{"compound": "Bi2S3O12", "space_group": "#15", "system": "Ge at the Bi position, 1/4 substitution", "method": "BEEF-vdW", "net spin moment of the cell [μB]": 0.999}
{"compound": "NbMoS4", "space_group": "Pmmn", "system": "sheet, 2 layers", "method": "r2SCAN+D3(BJ)", "mean distance to the nearest neighbour [Å]": 2.419, "height between the outermost atoms [Å]": 9.210, "mean spacing of the layers [Å]": 6.091}